We ran r²SCAN+rVV10 on hexagonal LiO (0001) with an orthorhombic PbO (100) overlayer and found that its work of separation is 0.393 J/m², its shortest distance across is 2.75 Å and its interface dipole is 0.279 eV.
When hexagonal WSe2 (0001) with a rhombohedral KNdS2 (0001) overlayer is calculated with r²SCAN+rVV10, the work of separation is 0.205 J/m², the shortest distance across is 3.31 Å and the interface dipole is -1.15 eV.
When monoclinic Pt6Si5 (001) with a cubic Na (110) overlayer is calculated with r²SCAN+rVV10, the work of separation is 1.59 J/m², the shortest distance across is 2.82 Å and the contact potential is -2.32 eV.
We ran r²SCAN+rVV10 on KBr (001) with a Pt (111) overlayer (remark: this method failed a lab check: a work of adhesion's change between two substrates) and found that its work of separation is 0.580 J/m², its work of adhesion (at most twice the metal's surface energy) is 0.579 J/m² and its contact angle is 136 degrees.
When cubic InP (100) with a cubic LiH (100) overlayer, fit 2 is calculated with r²SCAN+rVV10, the work of separation is 0.527 J/m², the shortest distance across is 2.02 Å and the interface dipole is -1.08 eV.
When tetragonal SnO2 (100) with an orthorhombic AgCu2PS4 (110) overlayer is calculated with r²SCAN+rVV10, the work of separation is 0.377 J/m², the shortest distance across is 2.12 Å and the interface dipole is -0.845 eV.
We ran r²SCAN+rVV10 on tetragonal SrO2 (001) with a rhombohedral CaMgC2O6 (10-14) overlayer and found that its work of separation is 0.405 J/m², its shortest distance across is 2.47 Å and its interface dipole is 0.272 eV.
When orthorhombic BeAl2O4 (100) with a hexagonal Ta3AlC2 (0001) overlayer is calculated with r²SCAN+rVV10 (remark: this method failed a lab check: work of separation), the work of separation is 2.30 J/m².
We ran r²SCAN+rVV10 on Pbcn Mo2C(010) on R-3c ScBO3(10-11) (remark: this method failed a lab check: work of separation) and found that its work of separation is 1.61 J/m².
When cubic Si (111) with an orthorhombic Li2PdO2 (001) overlayer, fit 4 is calculated with r²SCAN+rVV10, the work of separation is 2.50 J/m², the shortest distance across is 1.63 Å and the interface dipole is -1.15 eV.
When cubic Si (100) with a rhombohedral Ba3As2O8 (01-12) overlayer, fit 2 is calculated with r²SCAN+rVV10, the work of separation is 1.07 J/m², the shortest distance across is 1.73 Å and the interface dipole is -2.05 eV.
When cubic MgRh2O4 (111) with a cubic Ag (111) overlayer, fit 3 is calculated with r²SCAN+rVV10 (remark: this method failed a lab check: work of separation), the work of separation is 1.67 J/m².
We ran r²SCAN+rVV10 on hexagonal BeO (10-10) with a trigonal Rb2PtC2 (10-10) overlayer and found that its work of separation is 0.245 J/m², its shortest distance across is 2.87 Å and its interface dipole is -0.533 eV.
We ran r²SCAN+rVV10 on orthorhombic MoO3 (100) with a tetragonal Zr9S2 (110) overlayer (remark: this method failed a lab check: work of separation) and found that its work of separation is 5.17 J/m².
When orthorhombic Cu2CdSiS4 (110) with a tetragonal BaTe2 (101) overlayer is calculated with r²SCAN+rVV10, the work of separation is 0.530 J/m², the shortest distance across is 2.61 Å and the interface dipole is -0.445 eV.
We ran r²SCAN+rVV10 on trigonal Si3N4 (10-10) with a cubic LaRu2 (110) overlayer (remark: this method failed a lab check: work of separation) and found that its work of separation is 3.90 J/m².
When monoclinic Ga2O3 (100) with an orthorhombic FeSe2 (101) overlayer is calculated with r²SCAN+rVV10, the work of separation is 0.455 J/m², the shortest distance across is 2.87 Å and the interface dipole is -0.438 eV.
When trigonal V6C5 (0001) with a cubic BaMoO3 (111) overlayer is calculated with r²SCAN+rVV10, the work of separation is 3.20 J/m², the shortest distance across is 1.96 Å and the contact potential is -1.63 eV.
When tetragonal CuAlSe2 (110) with an orthorhombic BaSiN2 (010) overlayer is calculated with r²SCAN+rVV10, the work of separation is 0.429 J/m², the shortest distance across is 3.39 Å and the interface dipole is -2.29 eV.
When anatase-structured TiO2 (101) with an Ir (111) overlayer is calculated with r²SCAN+rVV10 (remark: this method failed a lab check: a work of adhesion's change between two substrates), the work of separation is 0.950 J/m², the work of adhesion (at most twice the metal's surface energy) is 0.947 J/m² and the contact angle is 132 degrees.
When cubic PdGa (100) with an orthorhombic TaNi3 (010) overlayer, fit 2 is calculated with r²SCAN+rVV10, the work of separation is 3.43 J/m², the shortest distance across is 2.27 Å and the contact potential is 0.170 eV.
We ran r²SCAN+rVV10 on cubic AlP (110) with a rhombohedral Y6WO12 (11-20) overlayer and found that its work of separation is 0.768 J/m², its shortest distance across is 1.72 Å and its interface dipole is -1.28 eV.
When cubic CaF2 (111) with a hexagonal BN (0001) overlayer is calculated with r²SCAN+rVV10, the work of separation is 0.281 J/m², the shortest distance across is 2.93 Å and the interface dipole is -0.247 eV.
When rhombohedral Al2O3 (0001) with a cubic AgBr (111) overlayer is calculated with r²SCAN+rVV10, the work of separation is 0.875 J/m², the shortest distance across is 2.36 Å and the interface dipole is -0.0255 eV.